MS-B86bl run on intermetallic NbW5Mo [Fmm2] finished: theoretical bandgap = 0.00 eV
HSEsol run on rock-salt ZnO finished: theoretical bandgap = 2.62 eV [lab value: ZnO (hexagonal): band gap = 3.3 eV (4 K, direct)]
HISS run on C6H21AlN3P [Cc] finished: theoretical bandgap = 6.37 eV
DFT-r2SCAN run on VOCl, freestanding sheet, ε_biax = +4.8% in plane finished: theoretical bandgap = 0.30 eV
vdW-DF run on Sb2O3 [P63mc], pressurized to 4 GPa finished: theoretical bandgap = 0.99 eV [lab value: Sb2O3 (phase not stated) at ambient pressure: band gap = 4.2 eV]
BEEF-vdW run on intermetallic CuNiAl12 [R-3], under uniaxial strain of -1% in the [11-20] direction finished: theoretical bandgap = 0.00 eV
DFT-PBEsol run on yttrium molybdenum oxide (Y2MoO6) [Aea2], at the lattice parameters of Bi2MoO6 finished: theoretical bandgap = 2.81 eV
DD-r2SCANH run on C6Al2Cl10N2S4 [P-1], under uniaxial strain of -1% in the [001] direction finished: theoretical bandgap = 2.50 eV
rev-vdW-DF2 run on ZrTeBrI [R3m] finished: theoretical bandgap = 0.56 eV
DD-RSH-CAM run on alpha-Na2UO4 finished: theoretical bandgap = 6.02 eV
DFT-r2SCAN run on K3BiAs6Se12 [P-3], +2% uniaxial deformation along [1-100], cell otherwise fixed finished: theoretical bandgap = 1.71 eV
rev-vdW-DF2 run on TiMo2S2Se4 [P3m1], under uniaxial strain of -2% in the [1-100] direction finished: theoretical bandgap = 0.00 eV
DFT-r2SCAN run on cobalt nickel vanadium phosphide (CoNiV2P4) [P-3m1] finished: theoretical bandgap = 0.00 eV
sX-LDA run on AuCuIn2O2Se2 [P-4m2], on the lattice of AuCuBi2O2Se2 finished: theoretical bandgap = 0.00 eV
DFT (LDA) run on intermetallic NiCuSn [I4mm], pressurized to 8 GPa finished: theoretical bandgap = 0.00 eV
DFT-r2SCAN run on iron palladium magnesium nitride (FePdMg2N) [P4/mmm] finished: theoretical bandgap = 0.00 eV
DFT-HSE06 run on sodium gold telluride (Na3AuTe2) [I4132], at the lattice parameters of Ag3AuTe2 finished: theoretical bandgap = 2.51 eV
HISS run on Nb4Mo2Si3Ge [Cm] finished: theoretical bandgap = 0.00 eV
DFT-HSE06 run on intermetallic HfPt [Pmma] finished: theoretical bandgap = 0.00 eV
DFT-HSE06 run on tin telluride (Sn3Te4) [R-3m], -0.75% equibiaxial strain in (0001) finished: theoretical bandgap = 0.00 eV
B3LYP run on cesium indium bismuth iodide (Cs2InBiI6) [R3] finished: theoretical bandgap = 1.27 eV
PBEsol+SOC run on intermetallic Sc5MnPd4 [P4/mmm], ferromagnetic finished: theoretical bandgap = 0.00 eV
DD-RSH-CAM run on Rb2InGaAs2O [Cm], pressurized to 1 GPa finished: theoretical bandgap = 1.94 eV
rev-vdW-DF2 run on Y8Se3 [R-3m] finished: theoretical bandgap = 0.00 eV